{"formula": "GdMgPt₂Sc₂", "sg": "C2/m, #12", "xc": "DFT-PBEsol", "lattice parameter along the a axis [Å]": 8.101, "lattice parameter b [Å]": 4.686, "unit cell dimension c [Å]": 6.326, "density [g/cm3]": 9.149, "avg. NN distance rNN [Å]": 2.819, "Gd–neighbour distance averaged over the 14 closest atoms [Å]": 3.243}
{"formula": "La₂Ni₂Sn", "sg": "Immm, #71", "xc": "DFT-PBEsol", "remark": "without LO-TO splitting", "maximum zone-center phonon frequency (no LO-TO splitting) [cm-1]": 163}
{"formula": "CoGe₂IrLu", "sg": "I4̄m2, #119", "case": "+1.5% biaxial strain in the (001) plane, other dimensions held", "xc": "hybrid DFT (HSE06)", "average DOS within approximately ±0.2 eV of the Fermi level [states/eV per atom]": 0.225, "energy relative to the unstrained structure [meV/atom]": 7.937, "average in-plane stress (tensile positive) [GPa]": 5.067}
{"formula": "ordered Cd₀.₇₅Zn₀.₂₅Se₀.₆₂₅Te₀.₃₇₅", "sg": "P3m1, #156", "xc": "hybrid DFT (HSE06)", "atomic volume [A^3/atom]": 29.8}
{"formula": "Au₂HgScSi₂", "sg": "P6̄m2, #187", "case": "+4.5% biaxial strain in the (0001) plane", "xc": "WC", "average DOS within approximately ±0.2 eV of the Fermi level [states/eV per atom]": 0.307}
{"formula": "SrYZn₄", "sg": "Immm, #71", "xc": "MACE-MPA-0 (machine-learned potential)", "remark": "without LO-TO splitting", "maximum zone-center phonon frequency (no LO-TO splitting) [cm-1]": 148}
{"formula": "LiOsSiTa", "sg": "F4̄3m, #216", "xc": "DFT (LDA)", "atomic volume [A^3/atom]": 13.4}
{"formula": "Ba₃S₆SnSr₂", "sg": "C2, #5", "xc": "DFT (r2SCAN)", "density [g/cm3]": 4.123, "avg. NN distance rNN [Å]": 2.981, "lattice parameter along the a axis [Å]": 7.641, "lattice parameter b [Å]": 13.23, "unit cell dimension c [Å]": 7.578, "conventional-cell β [°]": 109.1}
{"formula": "tantalum monosulfide", "sg": "P6₃/mmc, #194", "xc": "optPBE-vdW", "atomic volume [A^3/atom]": 15.7}
{"formula": "Ga₂Pt₃Sr", "sg": "P6/mmm, #191", "xc": "SCAN", "average DOS within approximately ±0.2 eV of the Fermi level [states/eV per atom]": 0.255}
{"formula": "ordered MgSe₀.₂₅Te₀.₇₅", "sg": "I4̄2m, #121", "case": "+1.6% biaxial strain in the (001) plane", "xc": "GW (G0W0 from PBE)", "calculated energy band gap [eV]": 3.42}
{"formula": "GaIn₂Pb₃Sr₂Zn₂", "sg": "C2, #5", "xc": "PET-OMat-S (machine-learned potential)", "ΔEf [eV atom⁻¹]": -0.24}
{"formula": "Zr2Fe2Al", "sg": "Immm", "case": "-1.5% uniaxial strain along [100]", "xc": "DFT-PBEsol", "average DOS within approximately ±0.2 eV of the Fermi level [states/eV per atom]": 0.764, "energy relative to the unstrained structure [meV/atom]": 1.406, "uniaxial stress σ (positive in tension) [GPa]": -1.881}
{"formula": "As₃SSc₄", "sg": "Cmmm, #65", "xc": "DFT (r2SCAN)", "ΔEf [eV atom⁻¹]": -1.78}
{"formula": "Ni₂Si₂Zr", "sg": "I4/mmm, #139", "case": "-1.5% biaxial strain in the (110) plane", "xc": "HSE12s", "lowest zone-centre optic mode frequency (negative when imaginary) [cm-1]": 172.8}
{"formula": "ordered Mg₀.₅Zn₀.₅S₀.₂₅Te₀.₇₅", "sg": "Pmm2, #25", "xc": "OFR2", "atomic volume [A^3/atom]": 27.6}